First-principles data

r²SCAN+rVV10 gives BaO-terminated BaZrO₃(001) covered by Ni(111) (remark: this method failed a lab check: a work of adhesion's change between two substrates) a work of interfacial separation per unit area of 1.04 J/m2, an interfacial work of adhesion (bounded above by 2γ of the metal) of 1.04 J/m2 and a wetting angle θ of 125 °.

r²SCAN+rVV10 predicts that P63mc CdSe(10-10) on P63/mmc GaS(0001) has an interface separation energy of 0.18 J/m2, a closest atomic contact across the interface of 3.36 Å and a dipole-induced potential shift at the interface of 0.15 eV.

r²SCAN+rVV10 gives a film of R3̄m Ge₄As₂Te₇(0001) on R3̄c LaAlO₃(0001) an interface separation energy of 0.32 J/m2, a closest atomic contact across the interface of 3.09 Å and a dipole-induced potential shift at the interface of 0.19 eV.

r²SCAN+rVV10 gives a film of F4̄3m AlAs(110) on I4̄2d ZnSnP₂(110), lattice match 4 an interface separation work (W_sep) of 1.09 J/m2, a minimum atom–atom separation across the interface of 2.35 Å and a dipole-induced energy shift at the interface of -0.10 eV.